- clean copper (111) surface, bis(ethylcyclopentadienyl)ruthenium adsorbed on a full inhibitor layer of isopropanol (bound by iPrOH → C3H7O* + ½ H2; 3.4 per nm²), less one molecule per cell,, 1.48 nm² periodic slab model: transition-state theory on rev-vdW-DF2//r2SCAN+rVV10 (remark: not checked against measurements; with estimated vibrations) activation energy for molecular desorption from the Arrhenius equation at 250 °C 0.72 eV, log10 of the molecular desorption rate constant in s⁻¹ at 150 °C 9.7, log10 of the molecular desorption rate constant in s⁻¹ at 250 °C 11.3, log10 of the molecular desorption rate constant in s⁻¹ at 350 °C 12.4
- amorphous WO3 with 4.1 OH/nm² (model of the native oxide on W), H2 adsorbed on a full inhibitor layer of acetic acid (bound by AcOH + OH* → C2H3O2* + H2O; 3.4 per nm²), 1.46 nm² periodic slab model: transition-state theory on ωB97M-V//r2SCAN+rVV10 (remark: r2SCAN+rVV10 missed its lab check on layers' densities and losses; one patch of a glass that a learned potential made; the reference surface relaxed to a lower form) activation energy for molecular desorption from the Arrhenius equation at 250 °C 0.04 eV, log10 of the molecular desorption rate constant in s⁻¹ at 150 °C 12.2, log10 of the molecular desorption rate constant in s⁻¹ at 250 °C 12.3, log10 of the molecular desorption rate constant in s⁻¹ at 350 °C 12.4, log10 of the molecular desorption rate constant in s⁻¹ at 450 °C 12.4
- a-Si3N4 with 4.3 NH2/nm² and 4.3 NH/nm², MoCl5 adsorbed on a full inhibitor layer of phenol (bound by phenol → C6H5O* + H*; 1.7 per nm²), less one molecule per cell,, 1.16 nm² periodic slab model: transition-state theory on rev-vdW-DF2//r2SCAN+rVV10 (remark: not checked against measurements; its electronic state is in doubt; one patch of a glass that a learned potential made; the slab has a lower form; with estimated vibrations) activation energy for molecular desorption from the Arrhenius equation at 400 °C 1.34 eV, log10 of the molecular desorption rate constant in s⁻¹ at 250 °C 6.3, log10 of the molecular desorption rate constant in s⁻¹ at 400 °C 9.2, log10 of the molecular desorption rate constant in s⁻¹ at 550 °C 11.0
- a-SiO2 with a surface OH coverage of 4.1 per nm², tris(methylcyclopentadienyl)yttrium adsorbed, 1.45 nm² periodic slab model: transition-state theory on r2SCAN+rVV10 (remark: not checked against measurements; one patch of a glass that a learned potential made; the slab has a lower form) activation energy for molecular desorption from the Arrhenius equation at 250 °C 1.29 eV, log10(A_des / s⁻¹) for molecular desorption at 250 °C 19.5, log10 of the molecular desorption rate constant in s⁻¹ at 150 °C 4.1, log10 of the molecular desorption rate constant in s⁻¹ at 250 °C 7.1, log10 of the molecular desorption rate constant in s⁻¹ at 350 °C 9.1, log10 of the molecular desorption rate constant in s⁻¹ at 450 °C 10.5
- bare W(110), dicarbonyl(methylcyclopentadienyl)(nitrosyl)molybdenum adsorbed on a full inhibitor layer of aniline (bound by aniline → C6H6N* + ½ H2; 2.7 per nm²), less one molecule per cell,, 1.48 nm² cell: transition-state theory on r2SCAN+rVV10 (remark: not checked against measurements; with estimated vibrations) activation energy for molecular desorption from the Arrhenius equation at 250 °C 1.22 eV, log10(A_des / s⁻¹) for molecular desorption at 250 °C 22.1, log10 of the molecular desorption rate constant in s⁻¹ at 150 °C 7.5, log10 of the molecular desorption rate constant in s⁻¹ at 250 °C 10.3, log10 of the molecular desorption rate constant in s⁻¹ at 350 °C 12.2
- amorphous HfO2 with 6.7 OH per nm², tetrakis(dimethylamido)hafnium adsorbed on a full inhibitor layer of benzotriazole (bound by benzotriazole + OH* → C6H4N3* + H2O; 4.2 per nm²), 1.19 nm² cell: transition-state theory on HSE06-D3(BJ)//r2SCAN+rVV10 (remark: not checked against measurements; one patch of a glass that a learned potential made; with estimated vibrations) activation energy for molecular desorption from the Arrhenius equation at 250 °C 0.73 eV, log10 of the molecular desorption rate constant in s⁻¹ at 150 °C 10.3, log10 of the molecular desorption rate constant in s⁻¹ at 250 °C 12.0
- pristine TiN(100), tris(acetylacetonato)rhodium adsorbed, 1.78 nm² periodic slab model: transition-state theory on r2SCAN+rVV10 (remark: not checked against measurements; crowded by its periodic images; the adsorbed molecule has a nearly broken bond) activation energy for molecular desorption from the Arrhenius equation at 250 °C 4.52 eV, log10(A_des / s⁻¹) for molecular desorption at 250 °C 19.4, log10 of the molecular desorption rate constant in s⁻¹ at 150 °C -34.5, log10 of the molecular desorption rate constant in s⁻¹ at 250 °C -24.2, log10 of the molecular desorption rate constant in s⁻¹ at 350 °C -17.2, log10 of the molecular desorption rate constant in s⁻¹ at 450 °C -12.2
- distorted cubic TaN(100), bare, MoO2Cl2 adsorbed on a full inhibitor layer of acetic acid (bound by AcOH → C2H3O2* + ½ H2; 5.2 per nm²), 1.54 nm² periodic slab model: transition-state theory on optB88-vdW//r2SCAN+rVV10 (remark: not checked against measurements; the adsorbed precursor is ionized, so this holds only at about one per cell; the ideal slab's distortion is peculiar to this cell; with estimated vibrations) activation energy for molecular desorption from the Arrhenius equation at 400 °C 0.89 eV, log10 of the molecular desorption rate constant in s⁻¹ at 250 °C 7.8, log10 of the molecular desorption rate constant in s⁻¹ at 400 °C 9.8, log10 of the molecular desorption rate constant in s⁻¹ at 550 °C 11.0
- amorphous InGaZnO4 with 6.9 OH per nm², MoF6 adsorbed, 1.16 nm² cell: transition-state theory on r2SCAN+rVV10 (remark: not checked against measurements; a lower, reacted state exists; includes a rearrangement of the surface; one patch of a glass that a learned potential made; the slab has a lower form) activation energy for molecular desorption from the Arrhenius equation at 250 °C 2.25 eV, log10(A_des / s⁻¹) for molecular desorption at 250 °C 17.9, log10 of the molecular desorption rate constant in s⁻¹ at 150 °C -8.9, log10 of the molecular desorption rate constant in s⁻¹ at 250 °C -3.8, log10 of the molecular desorption rate constant in s⁻¹ at 350 °C -0.3, log10 of the molecular desorption rate constant in s⁻¹ at 450 °C 2.2
- clean ruthenium (0001) surface, (cyclopentadienyl)tris(dimethylamido)hafnium adsorbed on a full inhibitor layer of (dimethylamino)dimethyl(octyl)silane (bound by SiMe2(nOct)(NMe2) → SiC12H28N* + ½ H2; 1.9 per nm²), less one molecule per cell,, 1.57 nm² periodic slab model: transition-state theory on r2SCAN+rVV10 (remark: not checked against measurements; a better pose may have been missed; the inhibitors move aside, over an unknown barrier; the reference layer relaxed to a lower form; with estimated vibrations) activation energy for molecular desorption from the Arrhenius equation at 250 °C 1.33 eV, log10(A_des / s⁻¹) for molecular desorption at 250 °C 19.1, log10 of the molecular desorption rate constant in s⁻¹ at 150 °C 3.3, log10 of the molecular desorption rate constant in s⁻¹ at 250 °C 6.3, log10 of the molecular desorption rate constant in s⁻¹ at 350 °C 8.4
- Co native oxide surface model: wurtzite CoO(0001), 5.7 OH/nm², all bridging, H2O adsorbed on a full inhibitor layer of 3-hexyne (bound by hexyne + H* → C6H11*; 2.8 per nm²), 1.40 nm² periodic slab model: transition-state theory on optB88-vdW//r2SCAN+rVV10 (remark: r2SCAN+rVV10 missed its lab check on layers' densities and losses; includes a rearrangement of the surface; this method nearly closes the oxide's gap) activation energy for molecular desorption from the Arrhenius equation at 250 °C 0.70 eV, log10 of the molecular desorption rate constant in s⁻¹ at 150 °C 8.8, log10 of the molecular desorption rate constant in s⁻¹ at 250 °C 10.4, log10 of the molecular desorption rate constant in s⁻¹ at 350 °C 11.5, log10 of the molecular desorption rate constant in s⁻¹ at 450 °C 12.2
- hydroxylated monoclinic ZrO2(-111), with 4.5 bridging OH per nm², carrying the product of O-H* + Ru(dmpd)2 → O-Ru(dmpd)* + Hdmpd, H2 adsorbed, 1.33 nm² periodic slab model: transition-state theory on HSE06-D3(BJ)//r2SCAN+rVV10 (remark: not checked against measurements; includes a rearrangement of the surface; the precursor's own reaction is doubtful) activation energy for molecular desorption from the Arrhenius equation at 250 °C 0.42 eV, log10 of the molecular desorption rate constant in s⁻¹ at 150 °C 10.8, log10 of the molecular desorption rate constant in s⁻¹ at 250 °C 11.7, log10 of the molecular desorption rate constant in s⁻¹ at 350 °C 12.4, log10 of the molecular desorption rate constant in s⁻¹ at 450 °C 12.8
- bare W2N(001) with the tetragonal β-Mo2N structure, bis(ethylcyclopentadienyl)ruthenium adsorbed on a full inhibitor layer of (dimethylamino)trimethylsilane (bound by SiMe3(NMe2) → SiC5H14N* + ½ H2; 2.0 per nm²), less one molecule per cell,, 1.46 nm² periodic slab model: transition-state theory on optB88-vdW//r2SCAN+rVV10 (remark: not checked against measurements; its electronic state is in doubt; the slab has a lower form; with estimated vibrations) activation energy for molecular desorption from the Arrhenius equation at 250 °C 1.12 eV, log10 of the molecular desorption rate constant in s⁻¹ at 150 °C 6.2, log10 of the molecular desorption rate constant in s⁻¹ at 250 °C 8.8, log10 of the molecular desorption rate constant in s⁻¹ at 350 °C 10.5
- amorphous MoO3 with 4.1 OH/nm² (model of the native oxide on Mo), tetrakis(dimethylamido)hafnium adsorbed on a full inhibitor layer of bis(dimethylamino)dimethylsilane (bound by SiMe2(NMe2)2 + H* → SiC4H12N* + C2H7N; 2.0 per nm²), 1.46 nm² periodic slab model: transition-state theory on optB88-vdW//r2SCAN+rVV10 (remark: not checked against measurements; one patch of a glass that a learned potential made; with estimated vibrations) activation energy for molecular desorption from the Arrhenius equation at 250 °C 1.34 eV, log10 of the molecular desorption rate constant in s⁻¹ at 150 °C 4.5, log10 of the molecular desorption rate constant in s⁻¹ at 250 °C 7.6, log10 of the molecular desorption rate constant in s⁻¹ at 350 °C 9.6
- Si(100)-(2×1):Cl with one Cl per dimer atom, tetrakis(ethylmethylamido)hafnium adsorbed, 1.18 nm² periodic slab model: transition-state theory on r2SCAN+rVV10 (remark: not checked against measurements; an electron probably moves on adsorption; crowded by its periodic images) activation energy for molecular desorption from the Arrhenius equation at 250 °C 0.66 eV, log10(A_des / s⁻¹) for molecular desorption at 250 °C 19.3, log10 of the molecular desorption rate constant in s⁻¹ at 150 °C 11.4, log10 of the molecular desorption rate constant in s⁻¹ at 250 °C 12.9
- product state of O-H* + Ru(EtCp)(NC4H4) → O-Ru(EtCp)* + pyrrole on a-Ta2O5 at 4.7 OH nm⁻², H2 adsorbed, 1.27 nm² periodic slab model: transition-state theory on r2SCAN+rVV10 (remark: not checked against measurements; one patch of a glass that a learned potential made; the slab has a lower form) activation energy for molecular desorption from the Arrhenius equation at 250 °C 0.30 eV, log10(A_des / s⁻¹) for molecular desorption at 250 °C 15.4, log10 of the molecular desorption rate constant in s⁻¹ at 150 °C 11.7, log10 of the molecular desorption rate constant in s⁻¹ at 250 °C 12.4, log10 of the molecular desorption rate constant in s⁻¹ at 350 °C 12.9